| formula | space group | system | theory | remark | highest zone-center phonon frequency [cm-1] |
|---|---|---|---|---|---|
| tetragonal Ag4Pd4Mg | I4/mmm | - | PET-OMat-S (machine-learned potential) | without LO-TO splitting | 230 |
| hexagonal CoPt2RuGe2 | P-6m2 | - | MACE-MPA-0 (machine-learned potential) | without LO-TO splitting | 215 |
| rhombohedral Ga3AuZr2 | R-3m | - | PET-OMat-S (machine-learned potential) | without LO-TO splitting | 280 |
| hexagonal AuCaAs | P63mc | - | SevenNet-l3i5 (machine-learned potential) | without LO-TO splitting | 163 |
| tetragonal ZnMn8 | I4/mmm | - | PET-OMat-S (machine-learned potential) | without LO-TO splitting | 293 |
| tetragonal Al2CaSb | P4/mmm | - | SevenNet-l3i5 (machine-learned potential) | without LO-TO splitting | 225 |
| trigonal Zn2SnPbTe4 | P3m1 | - | PET-MAD-S 1.6 (machine-learned potential) | without LO-TO splitting | 190 |
| Zr3CrN4 | R-3m | - | SevenNet-0 (machine-learned potential) | without LO-TO splitting | 578 |
| cubic HgNi4Hf | F-43m | - | SevenNet-l3i5 (machine-learned potential) | without LO-TO splitting | 328 |
| orthorhombic V2TaC2 | Immm | - | PET-MAD-S 1.6 (machine-learned potential) | without LO-TO splitting | 707 |
| CsCl-type AgLi | Pm-3m | on the lattice of AgZn | PBEsol | without LO-TO splitting | 336 |
| antiperovskite SnBa3O | Pm-3m | - | MACE-MPA-0 (machine-learned potential) | without LO-TO splitting | 127 |
| cubic Ga2MoNaF6 | Fm-3m | - | PBEsol | without LO-TO splitting | 553 |
| tetragonal Ga5PdRu4 | P4/mmm | - | PET-MAD-S 1.6 (machine-learned potential) | without LO-TO splitting | 229 |
| tetragonal Pb3BeS4 | I-42m | - | PBEsol | without LO-TO splitting | 430 |
| Pd3Si4 | R-3m | - | PET-MAD-S 1.6 (machine-learned potential) | without LO-TO splitting | 381 |
| orthorhombic PbSi5Ge6 | C222 | - | GFN1-xTB (tight binding) | without LO-TO splitting | 325 |
| ZrNi2In3 | P6/mmm | - | PET-OMat-S (machine-learned potential) | without LO-TO splitting | 274 |
| hexagonal Ni15Pt | P-6m2 | - | PBEsol | without LO-TO splitting | 311 |
| trigonal CoLiNa2H6 | P-3m1 | - | LDA | without LO-TO splitting | 1863 |
| tetragonal Al2AgLiSe4 | I-42m | - | PBEsol | without LO-TO splitting | 408 |
| orthorhombic ordered Ga0.75Al0.25P0.25Sb0.75 | Pmm2 | - | PBEsol | without LO-TO splitting | 369 |
| hexagonal Al6Ga2Mn | P-62m | - | HSE06 | without LO-TO splitting | 338 |
| tetragonal NiCo2Ir | I4/mmm | - | PET-OMat-S (machine-learned potential) | without LO-TO splitting | 238 |